## MgCdZn8Se10 (Pm)
DFT-PBEsol results
m_e*: 0.10 m0

## In2Hf2O7 (C2/m)
AM05 results
m_e*: 0.48 m0

## orthorhombic GeS (Pnma), sheet, 1 layer
rev-vdW-DF2 results
m_e*: 0.91 m0

## Nb2Br5Cl3 (Cm)
r2SCAN+D3(BJ)-ATM results
m_e*: 2.11 m0

## In3Al3P3Sb2As (P31m)
LAK results
m_e*: 0.17 m0

## Si2Sb3AsO14 (P3)
SCAN results
m_e*: 0.48 m0

## In2AlPAs2 (Imm2)
DFT-PBEsol results
m_e*: 0.05 m0

## Pb4TeSSe2 (I4/mmm)
DFT-r2SCAN results
m_e*: 0.15 m0

## Ti2GeO6 (C2)
LAK results
remark: doubtful
m_e*: 1.56 m0

## In3Al2GaP3As3 (P31m)
PBE+D3(BJ) results
m_e*: 0.09 m0

## Al3AsP2O12 (C2)
DFT-r2SCAN results
m_e*: 0.82 m0

## CdHgZn2S4 (P3m1)
DFT-PBE results
m_e*: 0.12 m0